Simulation summary

When cyclo[CH(Si)CHCHCHCH]/CoSi2(111) adsorption system (Si-terminated surface) is calculated with optB88-vdW//rev-vdW-DF2 (remark: the same calculation in rev-vdW-DF2 missed its lab check), the formation energy (against SiH4(g), CH4(g) and H2(g)) is 5.08 eV.
When a surface Ru atom (bonded to 6 Al and 4 Ru, and to Mg of the adsorbate; level with the adsorbate-free surface's top heavy atom; one of 2 alike) beside reacted MgCp2 (split into C5H5Mg (on Al and Ru) and C5H5 (on Ru)) on pristine RuAl (110) facet (at a coverage of 1.00/nm²) is calculated with RPBE ΔSCF on r2SCAN+rVV10 geometries (remark: its lab check passed, but had no case like this; its calibration, in a metal, may not carry over; other products may be lower), the core-level Ru 3d5/2 binding energy (from the Fermi level, calibrated to one measured line) is 278.56 eV.
We ran rev-vdW-DF2 on CH3CHCH adsorbed on the Al-terminated θ-CuAl2(001) surface (remark: this method missed its lab check) and found that its formation energy (against CH4(g) and H2(g)) is 1.89 eV.
We ran r2SCAN+rVV10 on Rh5 cluster adsorbed on clean TiC(100) (energetically preferred 3D or upright adsorption geometry) and found that its shortest Rh-Rh distance within the cluster is 2.53 Å, its shortest distance to a surface C atom is 1.97 Å, its net Bader charge on the cluster is -0.55 e, its net Hirshfeld spin moment on the cluster is 4.8 μB and its adhesion energy against the free cluster frozen in this shape (positive if bound) is 11.29 eV.
When a surface O atom (bonded to 3 Ir, and to Al of the adsorbate; 0.1 Å above the adsorbate-free surface's top heavy atom) beside intact adsorbed AlMe2Cl on Ir(111) with a quarter monolayer of O adsorbed at fcc hollows in a (2×2) pattern (at a coverage of 0.98/nm²) is calculated with r2SCAN ΔSCF on r2SCAN+rVV10 geometries (remark: its lab check passed, but had no case like this; at best metastable, as a reacted form is lower), the core-level O 1s binding energy (from the Fermi level, calibrated to one measured line) is 530.48 eV.
We ran r2SCAN+rVV10 on SiH(NMe2)3 adsorbed on Ge(100)-(2×1), with one H on each dimer atom (molecularly adsorbed at 0.78 per nm²) and found that its net Bader charge on the adsorbate is -0.02 e and its vacuum level shift on adsorption is -0.01 eV.
When a free-standing (100) slab of antipolar orthorhombic (Pbca) ZrO2 with 6 cation layers (Miller indices referred to a 10.1 × 5.3 × 5.1 Å cell, NH substituted for O, 1 per 27 Å² surface cell on each side) is calculated with r2SCAN+rVV10 (remark: not checked against measurements), the mean bond length in cation layer 1 (counted from the surface, mean of both faces) is 2.110 Å, the mean bond length in cation layer 2 (counted from the surface, mean of both faces) is 2.124 Å and the mean bond length in cation layer 3 (counted from the surface, mean of both faces) is 2.149 Å.
We ran a collision-limit estimate on ωB97M-V//PBE0-D3(BJ) with Lindemann falloff on the gas-phase reaction Mo((CH3)3CN)2Cl2 → Mo((CH3)3CN)Cl2 + (CH3)3CN (remark: not checked against measurements; unsure, as CCSD(T) disagrees; a species has a lower, rearranged form) and found that its log10 of an upper bound on the rate constant in s⁻¹ (300 °C, in 100 Pa of N2) is -15.4.